{"compound": "AlB₄N₅", "space_group": "I-4m2", "system": "under 2.5 GPa", "method": "PET-MAD-S 1.6 (machine-learned potential)", "directionally averaged lattice thermal conductivity κ_L at 300 K [W/m·K]": 288.4, "phonon thermal conductivity perpendicular to the c-axis at 300 K [W/m·K]": 356.5, "directionally averaged lattice thermal conductivity at 300 K without isotope scattering [W/m·K]": 341.7}